Calculated properties

HISS gives aluminum at the silicon position (site 5 of 6) in monoclinic VTi3Si8 (C2) (1 in 24) an electronic density of states near the Fermi level (within about 0.4 eV) of 0.198 states/eV per atom.
DFT-PBEsol gives tetragonal CoRhCaP2 (I-4m2) an electronic density of states near the Fermi level (within about 0.4 eV) of 0.612 states/eV per atom, a DOS spin polarization near EF of 6.95 % and a largest local spin magnetic moment μ_spin of 0.474 μ_B.